First-principles data

rev-vdW-DF2//r2SCAN+rVV10 predicts that (1-ethyl-1,4-cyclohexadiene)(ethylbenzene)ruthenium adsorbed on alpha-cristobalite SiO₂(101) with 4.9 surface Si-H sites/nm² (1.63 nm² cell) (remark: not checked against measurements) has a molecular adsorption energy (negative if bound) of -0.60 eV. optB88-vdW//r2SCAN+rVV10 predicts that (1,3-cyclohexadiene)(p-cymene)ruthenium adsorbed on a full inhibitor layer of bis(dimethylamino)dimethylsilane (bound by SiMe2(NMe2)2 → SiC4H12N* + C2H6N*; 1.1 per nm²) on TiN (100), bare (1.78 nm² cell) (remark: not checked against measurements) has a molecular adsorption energy (negative if bound) of -1.02 eV. optB88-vdW//r2SCAN+rVV10 predicts that RuO4 adsorbed on a full inhibitor layer of butyltrihydroxysilane (bound by Si(nBu)(OH)3 → SiC4H11O3* + ½ H2; 5.4 per nm²) on clean copper (111) surface (1.48 nm² cell) (remark: not checked against measurements; the reference layer relaxed to a lower form) has a molecular adsorption energy (negative if bound) of -0.50 eV. r2SCAN+rVV10 predicts that diethylzinc adsorbed on a full inhibitor layer of butanethiol (bound by BuSH + OH* → C4H9S* + H2O; 3.3 per nm²), less one molecule per cell, on amorphous HfO2 with 6.7 OH per nm² (1.19 nm² cell) (remark: not checked against measurements; one patch of a glass that a learned potential made) has a molecular adsorption energy (negative if bound) of -0.77 eV. rev-vdW-DF2//r2SCAN+rVV10 predicts that MoF6 adsorbed on a full inhibitor layer of acetic acid (bound by AcOH → C2H3O* + O* + ½ H2; 3.9 per nm²) on clean molybdenum (110) surface (1.54 nm² cell) (remark: not checked against measurements; the adsorbed precursor is ionized, so this holds only at about one per cell) has a molecular adsorption energy (negative if bound) of -0.96 eV. r2SCAN+rVV10 gives H2O adsorbed on a full inhibitor layer of butylphosphonic acid (bound by BuPO3H2 → PC4H10O3* + ½ H2; 5.4 per nm²) on clean cobalt (0001) surface (1.47 nm² cell) (remark: this method missed its lab check on layers' densities and losses) a molecular adsorption energy (negative if bound) of -0.27 eV. rev-vdW-DF2//r2SCAN+rVV10 predicts that tricarbonyl(trimethylenemethane)ruthenium adsorbed on a full inhibitor layer of butanethiol (bound by BuSH + OH* → C4H9S* + H2O; 5.7 per nm²), less one molecule per cell, on native oxide of Co metal (wurtzite CoO(0001) model, 5.7 bridging OH groups per nm²) (1.40 nm² cell) (remark: not checked against measurements; this method nearly closes the oxide's gap) has a molecular adsorption energy (negative if bound) of -0.41 eV. r2SCAN+rVV10 gives H2O adsorbed on a full inhibitor layer of butanoic acid (bound by nPrCOOH → C4H7O* + O* + ½ H2; 4.0 per nm²) on clean tungsten (110) surface (1.48 nm² cell) (remark: this method missed its lab check on layers' densities and losses) a molecular adsorption energy (negative if bound) of -0.54 eV. r2SCAN+rVV10 gives dicobalt hexacarbonyl tert-butylacetylene adsorbed on a full inhibitor layer of aniline (bound by aniline → C6H6N* + ½ H2; 1.9 per nm²) on bare Ru(0001) (1.57 nm² cell) (remark: not checked against measurements) a molecular adsorption energy (negative if bound) of -1.17 eV. r2SCAN+rVV10 gives (cyclopentadienyl)tris(dimethylamido)hafnium adsorbed on bare cubic TaN(100), distorted (1.54 nm² cell) (remark: not checked against measurements; a structure isn't fully relaxed; includes a rearrangement of the surface; the ideal slab's distortion is peculiar to this cell) a molecular adsorption energy (negative if bound) of -3.82 eV. HSE06-D3(BJ)//r2SCAN+rVV10 predicts that bis(acetylacetonato)dioxomolybdenum adsorbed on a full inhibitor layer of acetic acid (bound by AcOH + OH* → C2H3O2* + H2O; 5.4 per nm²) on a-Al₂O₃ with a surface OH coverage of 7.2 per nm² (1.11 nm² cell) (remark: not checked against measurements; crowded by its periodic images; one patch of a glass that a learned potential made; the reference layer relaxed to a lower form; the slab has a lower form) has a molecular adsorption energy (negative if bound) of -0.99 eV. r2SCAN+rVV10 gives H2 adsorbed on amorphous Ta2O5 with 4.7 OH per nm², carrying the product of Ru(PhEt)(Et-chd) → RuC8H12* + C8H10* (and then C8H10 leaves to the gas) (1.27 nm² cell) (remark: not checked against measurements; includes a rearrangement of the surface; one patch of a glass that a learned potential made; the precursor's own reaction is doubtful; the slab has a lower form) a molecular adsorption energy (negative if bound) of -0.19 eV. optB88-vdW//r2SCAN+rVV10 predicts that HfCl4 adsorbed on a full inhibitor layer of acetic acid (bound by AcOH + OH* → C2H3O2* + H2O; 5.6 per nm²) on Cu2O(100) with 5.6 bridging OH per nm² (a model of copper's native oxide) (1.43 nm² cell) (remark: not checked against measurements) has a molecular adsorption energy (negative if bound) of -1.64 eV. HSE06-D3(BJ)//r2SCAN+rVV10 predicts that H2O adsorbed on a full inhibitor layer of 3-hexyne (bound by hexyne + H* → C6H11*; 2.7 per nm²) on amorphous WO₃ with 4.1 × 10¹⁴ OH/cm² (model of W native oxide) (1.46 nm² cell) (remark: r2SCAN+rVV10 missed its lab check on layers' densities and losses; one patch of a glass that a learned potential made) has a molecular adsorption energy (negative if bound) of -0.32 eV. optB88-vdW//r2SCAN+rVV10 predicts that tris(acetylacetonato)iridium adsorbed on amorphous Si₃N₄ with 4.3×10¹⁴ cm⁻² NH₂ and 4.3×10¹⁴ cm⁻² NH (2.33 nm² cell) (remark: not checked against measurements; one patch of a glass that a learned potential made; the slab has a lower form) has a molecular adsorption energy (negative if bound) of -1.22 eV. optB88-vdW//r2SCAN+rVV10 gives tricarbonyl(trimethylenemethane)ruthenium adsorbed on a full inhibitor layer of (dimethylamino)trimethylsilane (bound by SiMe3(NMe2) + H* → SiC3H9* + C2H7N; 2.8 per nm²) on wurtzite ZnO(0001) surface hydroxylated with 5.6 OH/nm² at bridging sites (1.44 nm² cell) (remark: not checked against measurements; the polar slab has an unscreened field) a molecular adsorption energy (negative if bound) of -0.51 eV.